Computed values

Within ωB97M-V/SMD//B3LYP-D4, the aqueous cleavage of the Si-O bond of SiF3-OAs(OH)2 (a cluster model of arsenic-doped oxide) by water (helped by H3PO4) (1 M etchant, 3 more waters treated explicitly, associative channel) (remark: this method missed its lab check) is found to have a gas-phase electronic component of the free-energy barrier at 25 °C of -5.4 kJ mol⁻¹, an implicit solvation term in ΔG‡ (25 °C) of -18.0 kJ mol⁻¹, a zero-point correction to the Gibbs free energy barrier at 25 °C of -0.3 kJ mol⁻¹, a thermal enthalpy contribution to ΔG‡ at 25 °C of -5.6 kJ mol⁻¹ and an activation entropy term −TΔS‡ at 25 °C of 69.3 kJ mol⁻¹.
Within ωB97M-V/SMD//B3LYP-D4, splitting of SiF3–CH3 (a cluster mimicking low-k organosilica) at the Si–C bond by HF2⁻ under aqueous conditions (1 M etchant, 3 more waters treated explicitly, associative channel) (remark: this method missed its lab check) is found to have a gas-phase electronic component of the free-energy barrier at 25 °C of 65.9 kJ mol⁻¹, an implicit solvation term in ΔG‡ (25 °C) of -20.5 kJ mol⁻¹, a zero-point correction to the Gibbs free energy barrier at 25 °C of 5.2 kJ mol⁻¹, a thermal enthalpy contribution to ΔG‡ at 25 °C of -2.2 kJ mol⁻¹ and an activation entropy term −TΔS‡ at 25 °C of 58.8 kJ mol⁻¹.
the rupture of the Si–N linkage of Si(NH2)(OH)2–NHSiH3 (a molecular model of silicon nitride) by HF and H3O⁺ acting together in water (3 extra explicit H2O, [preassociated etchant] = 1 M, associative mechanism) was studied in ωB97M-V/SMD//B3LYP-D4 (remark: this method missed its lab check; probably overstates the barrier, as another protonated group would leave first; rough, as its top isn't a saddle; ωB97M-V's Si-N barriers are far below those from measured etch rates), where its gas-phase electronic component of the free-energy barrier at 25 °C equals 68.4 kJ mol⁻¹, its implicit solvation term in ΔG‡ (25 °C) equals -24.4 kJ mol⁻¹, its zero-point correction to the Gibbs free energy barrier at 25 °C equals -15.8 kJ mol⁻¹, its thermal enthalpy contribution to ΔG‡ at 25 °C equals 2.0 kJ mol⁻¹ and its activation entropy term −TΔS‡ at 25 °C equals -6.6 kJ mol⁻¹.
Within ωB97M-V/SMD//B3LYP-D4, Si nitride Si-N bond cleavage by H2F3⁻ (Si(NHSiH3)2F-NHSiH3 cluster, aqueous phase) (1 M etchant, 3 more waters treated explicitly, associative channel) (remark: this method missed its lab check; ωB97M-V's Si-N barriers are far below those from measured etch rates) is found to have a gas-phase electronic component of the free-energy barrier at 25 °C of -71.2 kJ mol⁻¹, an implicit solvation term in ΔG‡ (25 °C) of 49.7 kJ mol⁻¹, a zero-point correction to the Gibbs free energy barrier at 25 °C of 5.3 kJ mol⁻¹, a thermal enthalpy contribution to ΔG‡ at 25 °C of -1.6 kJ mol⁻¹ and an activation entropy term −TΔS‡ at 25 °C of 61.2 kJ mol⁻¹.
Si nitride Si-N bond cleavage by NH2O⁻ (Si(NHSiH3)2(OH)-NHSiH3 cluster, aqueous phase) (1 M etchant, 3 more waters treated explicitly, associative channel) was studied in ωB97M-V/SMD//B3LYP-D4 (remark: this method missed its lab check; ωB97M-V's Si-N barriers are far below those from measured etch rates), where its gas-phase electronic component of the free-energy barrier at 25 °C equals 71.5 kJ mol⁻¹, its implicit solvation term in ΔG‡ (25 °C) equals -37.5 kJ mol⁻¹, its zero-point correction to the Gibbs free energy barrier at 25 °C equals 2.6 kJ mol⁻¹, its thermal enthalpy contribution to ΔG‡ at 25 °C equals -7.2 kJ mol⁻¹ and its activation entropy term −TΔS‡ at 25 °C equals 19.5 kJ mol⁻¹.
Within ωB97M-V/SMD//B3LYP-D4, OH⁻-mediated Si–N bond scission in the SiCN model cluster Si(NH2)3-N(CH3)SiH3 in water (1 M etchant, 3 more waters treated explicitly, associative channel) (remark: this method missed its lab check; ωB97M-V's Si-N barriers are far below those from measured etch rates) is found to have a gas-phase electronic component of the free-energy barrier at 25 °C of -58.0 kJ mol⁻¹, an implicit solvation term in ΔG‡ (25 °C) of 52.4 kJ mol⁻¹, a zero-point correction to the Gibbs free energy barrier at 25 °C of 12.9 kJ mol⁻¹, a thermal enthalpy contribution to ΔG‡ at 25 °C of -3.3 kJ mol⁻¹ and an activation entropy term −TΔS‡ at 25 °C of 60.3 kJ mol⁻¹.
the aqueous oxidation of the Si-H bond of Si(SiH3)(PH2)(OH)-H (a cluster model of silicon with phosphorus) by peracetic acid (3 additional explicit water molecules, 1 M etchant, stepwise oxidation) was studied in ωB97M-V/SMD//B3LYP-D4 (remark: this method missed its lab check), where its gas-phase electronic component of the free-energy barrier at 25 °C equals 54.5 kJ mol⁻¹, its implicit solvation term in ΔG‡ (25 °C) equals 5.6 kJ mol⁻¹, its zero-point correction to the Gibbs free energy barrier at 25 °C equals 1.7 kJ mol⁻¹, its thermal enthalpy contribution to ΔG‡ at 25 °C equals -1.7 kJ mol⁻¹ and its activation entropy term −TΔS‡ at 25 °C equals 57.3 kJ mol⁻¹.
hydrolytic cleavage of the germanium–oxygen bond of the SiGe model compound GeH2(SiH3)-OH by H3O⁺ in aqueous acid (1 M etchant, 3 more waters treated explicitly, associative channel) was studied in ωB97M-V/SMD//B3LYP-D4 (remark: this method missed its lab check), where its gas-phase electronic component of the free-energy barrier at 25 °C equals -64.6 kJ mol⁻¹, its implicit solvation term in ΔG‡ (25 °C) equals 38.6 kJ mol⁻¹, its zero-point correction to the Gibbs free energy barrier at 25 °C equals 3.8 kJ mol⁻¹, its thermal enthalpy contribution to ΔG‡ at 25 °C equals -2.6 kJ mol⁻¹ and its activation entropy term −TΔS‡ at 25 °C equals 57.1 kJ mol⁻¹.
Within ωB97M-V/SMD//B3LYP-D4, H3PO4-assisted hydrolysis of the Si–N bond of Si(OH)-NH at a corner of the Si4(NH)6 cage (silicon nitride cluster model, other corners H-terminated) in aqueous solution (1 M etchant, 3 more waters treated explicitly, associative channel) (remark: this method missed its lab check; ωB97M-V's Si-N barriers are far below those from measured etch rates) is found to have a gas-phase electronic component of the free-energy barrier at 25 °C of 62.3 kJ mol⁻¹, an implicit solvation term in ΔG‡ (25 °C) of -11.8 kJ mol⁻¹, a zero-point correction to the Gibbs free energy barrier at 25 °C of -1.4 kJ mol⁻¹, a thermal enthalpy contribution to ΔG‡ at 25 °C of -2.2 kJ mol⁻¹ and an activation entropy term −TΔS‡ at 25 °C of 5.4 kJ mol⁻¹.
Within ωB97M-V/SMD//B3LYP-D4, Si–O bond cleavage by H2O in the hafnium silicate cluster Si(OH)3-OHf(OH)3 in aqueous solution (neat H₂O, associative path, 3 added explicit H₂O) (remark: this method missed its lab check; the metal has fewer neighbors than in many solids, so may react far more easily than its film; the metal may hold too few waters; forms with a further bridge, which can be much lower, were left out) is found to have a gas-phase electronic component of the free-energy barrier at 25 °C of 70.6 kJ mol⁻¹, an implicit solvation term in ΔG‡ (25 °C) of 4.6 kJ mol⁻¹, a zero-point correction to the Gibbs free energy barrier at 25 °C of -5.5 kJ mol⁻¹, a thermal enthalpy contribution to ΔG‡ at 25 °C of -4.4 kJ mol⁻¹ and an activation entropy term −TΔS‡ at 25 °C of 9.5 kJ mol⁻¹.
the aqueous oxidation of the Si-H bond of Si(AsH2)(SiH3)(OH)-H (a cluster model of silicon with arsenic) by HO2⁻ (3 additional explicit water molecules, 1 M etchant, stepwise oxidation) was studied in ωB97M-V/SMD//B3LYP-D4 (remark: this method missed its lab check; probably too high, as this functional overestimates saddles with a long O-O bond), where its gas-phase electronic component of the free-energy barrier at 25 °C equals 49.8 kJ mol⁻¹, its implicit solvation term in ΔG‡ (25 °C) equals 24.2 kJ mol⁻¹, its zero-point correction to the Gibbs free energy barrier at 25 °C equals -4.6 kJ mol⁻¹, its thermal enthalpy contribution to ΔG‡ at 25 °C equals -2.7 kJ mol⁻¹ and its activation entropy term −TΔS‡ at 25 °C equals 8.8 kJ mol⁻¹.
Within ωB97M-V/SMD//B3LYP-D4, H2PO4⁻-mediated Si–O bond scission in the SiO2 model cluster Si(OSiH3)3-OH in water (1 M etchant, 3 more waters treated explicitly, associative channel) (remark: this method missed its lab check) is found to have a gas-phase electronic component of the free-energy barrier at 25 °C of -139.3 kJ mol⁻¹, an implicit solvation term in ΔG‡ (25 °C) of 127.7 kJ mol⁻¹, a zero-point correction to the Gibbs free energy barrier at 25 °C of 1.0 kJ mol⁻¹, a thermal enthalpy contribution to ΔG‡ at 25 °C of -3.2 kJ mol⁻¹ and an activation entropy term −TΔS‡ at 25 °C of 65.9 kJ mol⁻¹.
Within ωB97M-V/SMD//B3LYP-D4, the aqueous cleavage of the Ge-H bond of GeH(GeH3)2-H (a cluster model of germanium) by HF (1 further explicit water, etchant at 1 mol/L, direct path with no adduct) (remark: this method missed its lab check; ωB97M-V's barriers for Ge and SiGe are far above those from measured etch rates) is found to have a gas-phase electronic component of the free-energy barrier at 25 °C of 230.4 kJ mol⁻¹, an implicit solvation term in ΔG‡ (25 °C) of -100.7 kJ mol⁻¹, a zero-point correction to the Gibbs free energy barrier at 25 °C of -9.9 kJ mol⁻¹, a thermal enthalpy contribution to ΔG‡ at 25 °C of 2.9 kJ mol⁻¹ and an activation entropy term −TΔS‡ at 25 °C of 37.2 kJ mol⁻¹.
the aqueous cleavage of the Al-N bond of Al(OH)2(H2O)-NHAl(OH)2(H2O) (a cluster model of AlN) by HF2⁻ (3 further explicit waters, etchant at 1 mol/L, a path on which the metal first binds the new group) was studied in ωB97M-V/SMD//B3LYP-D4 (remark: this method missed its lab check; the metal has fewer neighbors than in many solids, so may react far more easily than its film; the metal may hold too few waters; ωB97M-V's barriers on metals are below measured ones; forms with a further bridge, which can be much lower, were left out), where its gas-phase electronic component of the free-energy barrier at 25 °C equals 24.0 kJ mol⁻¹, its implicit solvation term in ΔG‡ (25 °C) equals 31.9 kJ mol⁻¹, its zero-point correction to the Gibbs free energy barrier at 25 °C equals -10.7 kJ mol⁻¹, its thermal enthalpy contribution to ΔG‡ at 25 °C equals 1.4 kJ mol⁻¹ and its activation entropy term −TΔS‡ at 25 °C equals -3.8 kJ mol⁻¹.
the aqueous cleavage of the Si-O bond of Si(OH)F2-OSi(OH)3 (a cluster model of SiO2) by HF2⁻ with NH4⁺ (3 further explicit waters, etchant at 1 mol/L, its parts already together, associative path) was studied in ωB97M-V/SMD//B3LYP-D4 (remark: this method missed its lab check), where its gas-phase electronic component of the free-energy barrier at 25 °C equals 43.6 kJ mol⁻¹, its implicit solvation term in ΔG‡ (25 °C) equals -14.4 kJ mol⁻¹, its zero-point correction to the Gibbs free energy barrier at 25 °C equals 0.8 kJ mol⁻¹, its thermal enthalpy contribution to ΔG‡ at 25 °C equals -4.8 kJ mol⁻¹ and its activation entropy term −TΔS‡ at 25 °C equals 10.9 kJ mol⁻¹.
Within ωB97M-V/SMD//B3LYP-D4, the aqueous In(OH)2(H2O)-OIn(OH)2(H2O) + HCl reaction (In–O cleavage, In2O3 cluster model) (route starting with metal binding of the new group, in 1 M pre-associated etchant with 3 extra explicit solvent waters) (remark: this method missed its lab check; the metal has fewer neighbors than in many solids, so may react far more easily than its film; the metal may hold too few waters; ωB97M-V's barriers on metals are below measured ones; forms with a further bridge, which can be much lower, were left out) is found to have a gas-phase electronic component of the free-energy barrier at 25 °C of 48.1 kJ mol⁻¹, an implicit solvation term in ΔG‡ (25 °C) of -2.8 kJ mol⁻¹, a zero-point correction to the Gibbs free energy barrier at 25 °C of -8.4 kJ mol⁻¹, a thermal enthalpy contribution to ΔG‡ at 25 °C of -1.0 kJ mol⁻¹ and an activation entropy term −TΔS‡ at 25 °C of 0.5 kJ mol⁻¹.
Within ωB97M-V/SMD//B3LYP-D4, the aqueous oxidation of the Ge-Si bond of GeH2(SiH3)-SiH3 (a cluster model of SiGe) by HO2⁻ (no further explicit waters, etchant at 1 mol/L, multistep oxidation) (remark: this method missed its lab check; with so few waters the separated reactants lie too high, so the etchant seems too reactive; ωB97M-V's barriers for Ge and SiGe are far above those from measured etch rates) is found to have a gas-phase electronic component of the free-energy barrier at 25 °C of 36.6 kJ mol⁻¹, an implicit solvation term in ΔG‡ (25 °C) of -1.3 kJ mol⁻¹, a zero-point correction to the Gibbs free energy barrier at 25 °C of -3.0 kJ mol⁻¹, a thermal enthalpy contribution to ΔG‡ at 25 °C of -1.1 kJ mol⁻¹ and an activation entropy term −TΔS‡ at 25 °C of 4.0 kJ mol⁻¹.
Within ωB97M-V/SMD//B3LYP-D4, HF2⁻-mediated Ge–Si bond scission in the SiGe model cluster Ge(SiH3)(OH)2-SiH3 in water (1 further explicit water, etchant at 1 mol/L, associative path) (remark: this method missed its lab check; rough, as its top isn't a saddle; with so few waters the separated reactants lie too high, so the etchant seems too reactive; ωB97M-V's barriers for Ge and SiGe are far above those from measured etch rates) is found to have a gas-phase electronic component of the free-energy barrier at 25 °C of -27.0 kJ mol⁻¹, an implicit solvation term in ΔG‡ (25 °C) of 101.5 kJ mol⁻¹, a zero-point correction to the Gibbs free energy barrier at 25 °C of 4.4 kJ mol⁻¹, a thermal enthalpy contribution to ΔG‡ at 25 °C of -0.9 kJ mol⁻¹ and an activation entropy term −TΔS‡ at 25 °C of 51.6 kJ mol⁻¹.
Within ωB97M-V/SMD//B3LYP-D4, the Si–O bond-breaking reaction between H3PO4 and the borosilicate glass model anion SiF3-OB(OH)3⁻ under aqueous conditions (1 M etchant, 3 more waters treated explicitly, associative channel) (remark: this method missed its lab check) is found to have a gas-phase electronic component of the free-energy barrier at 25 °C of 132.1 kJ mol⁻¹, an implicit solvation term in ΔG‡ (25 °C) of -112.2 kJ mol⁻¹, a zero-point correction to the Gibbs free energy barrier at 25 °C of -1.1 kJ mol⁻¹, a thermal enthalpy contribution to ΔG‡ at 25 °C of -6.0 kJ mol⁻¹ and an activation entropy term −TΔS‡ at 25 °C of 14.2 kJ mol⁻¹.
Within ωB97M-V/SMD//B3LYP-D4, the aqueous cleavage of the Si-N bond of SiH-NH at a corner of the cage Si4(NH)6, whose other corners bear H (a cluster model of silicon nitride) by acid hydrolysis with H3O⁺ (1 M etchant, 3 more waters treated explicitly, associative channel) (remark: this method missed its lab check; rough, as its top isn't a saddle; ωB97M-V's Si-N barriers are far below those from measured etch rates) is found to have a gas-phase electronic component of the free-energy barrier at 25 °C of 64.9 kJ mol⁻¹, an implicit solvation term in ΔG‡ (25 °C) of -52.1 kJ mol⁻¹, a zero-point correction to the Gibbs free energy barrier at 25 °C of -3.7 kJ mol⁻¹, a thermal enthalpy contribution to ΔG‡ at 25 °C of 2.5 kJ mol⁻¹ and an activation entropy term −TΔS‡ at 25 °C of -6.1 kJ mol⁻¹.
the aqueous cleavage of the Hf-O bond of Hf(OH)3-OY(OH)2(H2O) (a cluster model of doped or mixed HfO2) by acid hydrolysis with H3O⁺ (3 further explicit waters, etchant at 1 mol/L, hydrolysis) was studied in ωB97M-V/SMD//B3LYP-D4 (remark: this method missed its lab check; the metal has fewer neighbors than in many solids, so may react far more easily than its film; the metal may hold too few waters; ωB97M-V's barriers on metals are below measured ones; forms with a further bridge, which can be much lower, were left out), where its gas-phase electronic component of the free-energy barrier at 25 °C equals 86.7 kJ mol⁻¹, its implicit solvation term in ΔG‡ (25 °C) equals -33.9 kJ mol⁻¹, its zero-point correction to the Gibbs free energy barrier at 25 °C equals -11.4 kJ mol⁻¹, its thermal enthalpy contribution to ΔG‡ at 25 °C equals 1.1 kJ mol⁻¹ and its activation entropy term −TΔS‡ at 25 °C equals -3.1 kJ mol⁻¹.
Within ωB97M-V/SMD//B3LYP-D4, HF-facilitated splitting of the B(OH)2-OSi(OH)3 cluster (borosilicate glass model) at its B-O linkage by a water molecule in aqueous medium (1 M etchant, 3 more waters treated explicitly, associative channel) (remark: this method missed its lab check) is found to have a gas-phase electronic component of the free-energy barrier at 25 °C of 37.4 kJ mol⁻¹, an implicit solvation term in ΔG‡ (25 °C) of -37.5 kJ mol⁻¹, a zero-point correction to the Gibbs free energy barrier at 25 °C of -2.7 kJ mol⁻¹, a thermal enthalpy contribution to ΔG‡ at 25 °C of -3.2 kJ mol⁻¹ and an activation entropy term −TΔS‡ at 25 °C of 61.9 kJ mol⁻¹.
Within ωB97M-V/SMD//B3LYP-D4, the hydrolysis of the Si–C bond in SiF3-CH2SiH3 (a cluster model of SiC or SiCO) by water in aqueous solution (neat H₂O, associative path, 3 added explicit H₂O) (remark: this method missed its lab check) is found to have a gas-phase electronic component of the free-energy barrier at 25 °C of 125.6 kJ mol⁻¹, an implicit solvation term in ΔG‡ (25 °C) of -21.8 kJ mol⁻¹, a zero-point correction to the Gibbs free energy barrier at 25 °C of -1.0 kJ mol⁻¹, a thermal enthalpy contribution to ΔG‡ at 25 °C of -2.3 kJ mol⁻¹ and an activation entropy term −TΔS‡ at 25 °C of 49.6 kJ mol⁻¹.
hydrolytic cleavage of the titanium–oxygen bond of the TiO2 model compound Ti(OH)3-OTi(OH)3 by H3O⁺ in aqueous acid (hydrolytic pathway, 1 M etchant, 3 added explicit waters) was studied in ωB97M-V/SMD//B3LYP-D4 (remark: this method missed its lab check; the metal has fewer neighbors than in many solids, so may react far more easily than its film; the metal may hold too few waters; ωB97M-V's barriers on metals are below measured ones; forms with a further bridge, which can be much lower, were left out), where its gas-phase electronic component of the free-energy barrier at 25 °C equals -99.2 kJ mol⁻¹, its implicit solvation term in ΔG‡ (25 °C) equals 55.0 kJ mol⁻¹, its zero-point correction to the Gibbs free energy barrier at 25 °C equals 17.5 kJ mol⁻¹, its thermal enthalpy contribution to ΔG‡ at 25 °C equals -8.7 kJ mol⁻¹ and its activation entropy term −TΔS‡ at 25 °C equals 75.4 kJ mol⁻¹.
the bond-breaking attack of HF with H3O⁺ on the Si–Si bond of the Si model cluster SiH2(SiH3)-SiH3 in water (adduct-free direct pathway, 1 M etchant as a preformed complex, 3 added explicit waters) was studied in ωB97M-V/SMD//B3LYP-D4 (remark: this method missed its lab check), where its gas-phase electronic component of the free-energy barrier at 25 °C equals 169.0 kJ mol⁻¹, its implicit solvation term in ΔG‡ (25 °C) equals -91.4 kJ mol⁻¹, its zero-point correction to the Gibbs free energy barrier at 25 °C equals 7.8 kJ mol⁻¹, its thermal enthalpy contribution to ΔG‡ at 25 °C equals 0.3 kJ mol⁻¹ and its activation entropy term −TΔS‡ at 25 °C equals 51.5 kJ mol⁻¹.
Within ωB97M-V/SMD//B3LYP-D4, the aqueous cleavage of the Si-Si bond of Si(AsH2)(SiH3)(OH)-SiH3 (a cluster model of silicon with arsenic) by HF (1 M etchant, 3 more waters treated explicitly, associative channel) (remark: this method missed its lab check) is found to have a gas-phase electronic component of the free-energy barrier at 25 °C of 73.1 kJ mol⁻¹, an implicit solvation term in ΔG‡ (25 °C) of -37.7 kJ mol⁻¹, a zero-point correction to the Gibbs free energy barrier at 25 °C of 6.2 kJ mol⁻¹, a thermal enthalpy contribution to ΔG‡ at 25 °C of -0.6 kJ mol⁻¹ and an activation entropy term −TΔS‡ at 25 °C of 53.5 kJ mol⁻¹.
Within ωB97M-V/SMD//B3LYP-D4, the aqueous cleavage of the Si-Si bond of SiH3-SiH3 (a cluster model of silicon) by HF with H3O⁺ (adduct-free direct pathway, 1 M etchant as a preformed complex, 3 added explicit waters) (remark: this method missed its lab check) is found to have a gas-phase electronic component of the free-energy barrier at 25 °C of 181.2 kJ mol⁻¹, an implicit solvation term in ΔG‡ (25 °C) of -102.4 kJ mol⁻¹, a zero-point correction to the Gibbs free energy barrier at 25 °C of 9.7 kJ mol⁻¹, a thermal enthalpy contribution to ΔG‡ at 25 °C of 0.8 kJ mol⁻¹ and an activation entropy term −TΔS‡ at 25 °C of 45.2 kJ mol⁻¹.
Within ωB97M-V/SMD//B3LYP-D4, Si nitride Si-N bond cleavage by H2PO4⁻ (Si(NHSiH3)2F-NHSiH3 cluster, aqueous phase) (1 M etchant, 3 more waters treated explicitly, associative channel) (remark: this method missed its lab check; ωB97M-V's Si-N barriers are far below those from measured etch rates) is found to have a gas-phase electronic component of the free-energy barrier at 25 °C of -157.3 kJ mol⁻¹, an implicit solvation term in ΔG‡ (25 °C) of 123.5 kJ mol⁻¹, a zero-point correction to the Gibbs free energy barrier at 25 °C of 11.0 kJ mol⁻¹, a thermal enthalpy contribution to ΔG‡ at 25 °C of -2.3 kJ mol⁻¹ and an activation entropy term −TΔS‡ at 25 °C of 61.7 kJ mol⁻¹.
the Si-C bond-breaking step in wet etching of low-k SiCOH (modeled by the SiF3-CH3 cluster) by H3PO4 in water (1 M etchant, 3 more waters treated explicitly, associative channel) was studied in ωB97M-V/SMD//B3LYP-D4 (remark: this method missed its lab check), where its gas-phase electronic component of the free-energy barrier at 25 °C equals 35.8 kJ mol⁻¹, its implicit solvation term in ΔG‡ (25 °C) equals 64.0 kJ mol⁻¹, its zero-point correction to the Gibbs free energy barrier at 25 °C equals 1.4 kJ mol⁻¹, its thermal enthalpy contribution to ΔG‡ at 25 °C equals -4.6 kJ mol⁻¹ and its activation entropy term −TΔS‡ at 25 °C equals 64.5 kJ mol⁻¹.
the aqueous cleavage of the Si-C bond of Si(OH)3-CH3 (a cluster model of a low-k organosilicate) by NH2O⁻ (3 further explicit waters, etchant at 1 mol/L, associative path) was studied in ωB97M-V/SMD//B3LYP-D4 (remark: this method missed its lab check; B3LYP-D4 and ωB97M-V disagree, so the saddle may be misplaced), where its gas-phase electronic component of the free-energy barrier at 25 °C equals 139.8 kJ mol⁻¹, its implicit solvation term in ΔG‡ (25 °C) equals 16.0 kJ mol⁻¹, its zero-point correction to the Gibbs free energy barrier at 25 °C equals -17.4 kJ mol⁻¹, its thermal enthalpy contribution to ΔG‡ at 25 °C equals 2.7 kJ mol⁻¹ and its activation entropy term −TΔS‡ at 25 °C equals -4.9 kJ mol⁻¹.
Within ωB97M-V/SMD//B3LYP-D4, Si-Si cleavage by F⁻(aq) in SiGe modeled as the SiH2(OH)-Si(SiH3)2GeH3 cluster (1 M etchant, 3 more waters treated explicitly, associative channel) (remark: this method missed its lab check) is found to have a gas-phase electronic component of the free-energy barrier at 25 °C of -119.2 kJ mol⁻¹, an implicit solvation term in ΔG‡ (25 °C) of 81.0 kJ mol⁻¹, a zero-point correction to the Gibbs free energy barrier at 25 °C of 12.6 kJ mol⁻¹, a thermal enthalpy contribution to ΔG‡ at 25 °C of -3.2 kJ mol⁻¹ and an activation entropy term −TΔS‡ at 25 °C of 62.3 kJ mol⁻¹.
the aqueous cleavage of the Si-C bond of Si(OH)3-C2H5 (a cluster model of a low-k film, as made or after a plasma) by OH⁻ (1 M etchant, 3 more waters treated explicitly, associative channel) was studied in ωB97M-V/SMD//B3LYP-D4 (remark: this method missed its lab check), where its gas-phase electronic component of the free-energy barrier at 25 °C equals 109.3 kJ mol⁻¹, its implicit solvation term in ΔG‡ (25 °C) equals 34.6 kJ mol⁻¹, its zero-point correction to the Gibbs free energy barrier at 25 °C equals -9.3 kJ mol⁻¹, its thermal enthalpy contribution to ΔG‡ at 25 °C equals -1.2 kJ mol⁻¹ and its activation entropy term −TΔS‡ at 25 °C equals 3.9 kJ mol⁻¹.